Simulation summary

crystal  symmetry  system  method  remark  result
amorphous Al2O3 with 7.2×10¹⁴ OH/cm²  -  Mo(CO)6 adsorbed on a full inhibitor layer of ethanethiol (bound by EtSH + OH* → C2H5S* + H2O; 4.5 per nm²), slab cell with a surface area of 1.11 nm²  transition-state theory on r²SCAN+rVV10  not checked against measurements; one patch of a glass that a learned potential made; the slab has a lower form; with estimated vibrations  Arrhenius desorption activation energy of the intact molecule at 250 °C 0.37 eV; log10(A_des / s⁻¹) for molecular desorption at 250 °C 16.4; log10 of the rate coefficient for molecular desorption in s⁻¹ at 150 °C 12.0; log10 of the rate coefficient for molecular desorption in s⁻¹ at 250 °C 12.9
reaction of adsorbed ScCp2Cl with adsorbed AlCl3 to give adsorbed ScCp2 and adsorbed AlCl4 on the Al/Sc-terminated (111) surface of Al3Sc  -  -  r²SCAN+rVV10//rev-vdW-DF2  the same calculation in rev-vdW-DF2 missed its lab check; further bonds break past the saddle; the top lies below the separated reactants or products  Ea relative to separately adsorbed reactants 0.53 eV
Si3 Ti5  P6_3/mcm, No. 193  O interstitial  DFT-r2SCAN  not checked against measurements  E_f − E_f,min for O sites, Ti-rich limit bounded by zero native defect formation energy 0.00 eV; E_f − E_f,min for O sites, Si-rich limit bounded by zero native defect formation energy 0.00 eV; relative formation energy of O (most stable site = 0) at chemical potentials midway between the two limits 0.00 eV
O vacancy in the vicinity of the a-In3GaZn2O8/a-HfO2 interface  -  distance to interface 2 = 2.8 Å, in a-In3GaZn2O8, nearest neighbors 3 × In, 1 × Zn  DFT-r2SCAN  one site in one model; one charge is only metastable; the glass itself may hold the carrier; the same calculation in HSE06 missed its lab check  (+1/0) charge transition level above the VBM of amorphous In3GaZn2O8 1.32 eV